{"formula": "trigonal Ac3 Se2 Sn1", "sg": "P-3m1, no. 164", "case": "(0001) surface plane", "xc": "r2SCAN+rVV10", "surface energy [J/m²]": 0.92}
{"formula": "orthorhombic Fe1 Ge2 Mn3", "sg": "Amm2, no. 38", "case": "(211) surface plane", "xc": "r²SCAN", "surface energy [J/m²]": 1.19}
{"formula": "hexagonal Ge4 La1 Rh6", "sg": "P-6m2, no. 187", "case": "(20-21) surface plane", "xc": "r²SCAN", "surface energy [J/m²]": 1.61}
{"formula": "polar orthorhombic hafnium dioxide", "sg": "Pca2₁, no. 29", "case": "(110) surface plane", "xc": "r²SCAN", "surface energy [J/m²]": 1.76}
{"formula": "tetragonal O3 S1 Zn4", "sg": "I-42m, no. 121", "case": "(110) surface plane", "xc": "r²SCAN", "surface energy [J/m²]": 0.83}
{"formula": "orthorhombic Pd2 Sn4 Sr1", "sg": "Cmcm, no. 63", "case": "(311) surface plane", "xc": "r2SCAN+rVV10", "surface energy [J/m²]": 0.95}
{"formula": "monoclinic Ag3 Ba2 In1 Sn4", "sg": "C2, no. 5", "case": "(11-3) surface plane", "xc": "r²SCAN", "surface energy [J/m²]": 0.56}
{"formula": "orthorhombic Cd1 Na2 S2", "sg": "Ibam, no. 72", "case": "(010) surface plane", "xc": "r2SCAN+rVV10", "surface energy [J/m²]": 0.42}